Computed values

When monoclinic selenium in No. 12 is calculated with PBE, the Fermi velocity averaged over the Fermi surface is 5.678 10⁵ m/s. We ran WC on WC-type vanadium mononitride and found that its Fermi velocity averaged over the Fermi surface is 2.507 10⁵ m/s. When fcc elemental silver is calculated with LDA, the Fermi velocity averaged over the Fermi surface is 14.40 10⁵ m/s. We ran LDA on orthorhombic TaNbP2 in No. 25 (remark: doubtful) and found that its Fermi velocity averaged over the Fermi surface is 3.364 10⁵ m/s. When HfN in P63/mmc (-1% biaxial strain in the (0001) plane) is calculated with PBEsol (remark: doubtful), the Fermi velocity averaged over the Fermi surface is 5.097 10⁵ m/s. We ran r²SCAN on tetragonal cupric iodide in No. 123 and found that its Fermi velocity averaged over the Fermi surface is 6.320 10⁵ m/s. We ran r2SCAN+D3(BJ) on rhombohedral NbSSe in No. 160 and found that its Fermi velocity averaged over the Fermi surface is 2.236 10⁵ m/s. When half-Heusler ErNiSb in No. 216 is calculated with r²SCAN, the Fermi velocity averaged over the Fermi surface is 1.177 10⁵ m/s and the largest on-site spin moment is 2.884 μB. When cubic niobium mononitride is calculated with rev-vdW-DF2, the Fermi velocity averaged over the Fermi surface is 8.621 10⁵ m/s. When inverse Heusler Mn2RuSi is calculated with r²SCAN, the Fermi velocity averaged over the Fermi surface is 3.307 10⁵ m/s and the largest on-site spin moment is 3.722 μB. We ran LDA on tetragonal SnCdS2 in No. 99 and found that its Fermi velocity averaged over the Fermi surface is 3.947 10⁵ m/s. When fluorite-type PtSn2 is calculated with revPBE (remark: doubtful), the Fermi velocity averaged over the Fermi surface is 9.015 10⁵ m/s.